Calculations on Mg2Cd2TeS3 (Pm) with PET-MAD-S 1.6 (machine-learned potential) yield a formation energy from the elements of -1.04 eV per atom. With AM05, we obtain for BaCuSb (#187) a formation energy from the elements of -0.65 eV per atom. With r²SCAN+D3(BJ)-ATM, we obtain for ordered Cs1.5Li1.5Sb (#166) a formation energy from the elements of -0.63 eV per atom. Calculations on BaNiGa (P-6m2) with PBEsol yield a formation energy from the elements of -0.22 eV per atom. Calculations on CaAlInO4 (P21/m) with r2SCAN yield a formation energy from the elements of -2.72 eV per atom. With r²SCAN+D3(BJ), we obtain for RbCdBiF6 (#149) (remark: doubtful: it includes the strain energy of another functional's geometry) a formation energy from the elements of -2.60 eV per atom. Calculations on BiSbS3 (#31) with rVV10 yield a formation energy from the elements of -0.45 eV per atom. With AM05, we obtain for NaLiTlSb (R3m) (remark: doubtful: it relaxed to a cell whose proportions differ from the given one's by over 8%) a formation energy from the elements of -0.29 eV per atom. With HSE06, we obtain for MgCdAl4O8 (F-43m) (remark: doubtful: it includes the strain energy of another functional's geometry) a formation energy from the elements of -2.84 eV per atom. With PET-OMat-S (machine-learned potential), we obtain for Rb2CaMgAs2 (P-4m2) a formation energy from the elements of -0.74 eV per atom. Calculations on Mo3Ge4Si2 (C222) with r2SCAN yield a formation energy from the elements of -0.16 eV per atom. Calculations on ordered Mg0.4Zn0.6Se0.6Te0.2S0.2 (#8) with LDA (remark: doubtful: it includes the strain energy of another functional's geometry) yield a formation energy from the elements of -0.83 eV per atom. Calculations on Co4As3PSeS3 (R3) with r2SCAN yield a formation energy from the elements of -0.49 eV per atom. With optB88-vdW, we obtain for Sr2SbBr (#141) a formation energy from the elements of -1.69 eV per atom. With LDA, we obtain for Y2NS (#194) a formation energy from the elements of -2.18 eV per atom. With HSE06, we obtain for La2YSc (#47) (remark: doubtful: it includes the strain energy of another functional's geometry) a formation energy from the elements of 0.03 eV per atom.